compound, symmetry, method, theoretical smallest direct gap [eV]
tetragonal CsPbIBr2, "P4/mmm, No. 123", hybrid DFT (HSE06), 1.86